DFT results

A neutral Pb-site vacancy (V_Pb) in PbCd₃S₄ (Pm) (32-atom cell) was studied in DFT-HSE06, where its mean outward shift of the defect site's first shell of neighbours equals -0.128 Å and its largest shift of a host atom equals 1.084 Å.

An As-for-Ge substitution (As_Ge) in IrRhGe₄ (Fddd) (1 in 16) was studied in DFT-PBEsol, where its lattice constant a equals 8.325 Å, its lattice constant b equals 8.353 Å, its lattice constant c equals 11.75 Å, its mean distance from the doped site to its 4 nearest neighbours equals 2.536 Å and its change in volume per atom equals 0.144 %.

Within DFT-r2SCAN, Fe₄CoPt₃(100) (I4/mmm) (5.6 Å film) is found to have a work function of 4.8 eV.

A Cu-for-Ni substitution (Cu_Ni) in Zr₄FeNi (I422) (1 in 4) was studied in DFT-r2SCAN, where its lattice constant a equals 6.347 Å, its lattice constant c equals 5.544 Å, its mean distance from the doped site to its 10 nearest neighbours equals 2.756 Å and its change in volume per atom equals 0.211 %.

Within DFT-HSE06, WRh2 (P21/m) is found to have a computed band gap of 0.0 eV.

Within DFT-r2SCAN, a neutral Ge-site vacancy (V_Ge) in CoGeTe (Pbca) (24-atom cell) is found to have a net spin moment of the cell of 2 μB and a largest spin moment on one atom of 1.095 μB.

A neutral O interstitial (Oᵢ) in BaPdGa (P6₃/mmc) (24-atom cell) was studied in DFT-HSE06, where its density of states within about 0.4 eV of the Fermi level equals 0.572 states/eV per atom.

A Ga-for-Cd substitution (Ga_Cd) (site 1 of 2) in ordered Mg₀.₂₅Cd₀.₇₅Te (I4̄2m) (1 in 12) was studied in BEEF-vdW (remark: doubtful: the moment doesn't fit the electron count, so bands are partly filled on this k-mesh), where its net spin moment of the cell equals 0.501 μB and its largest spin moment on one atom equals 0.106 μB.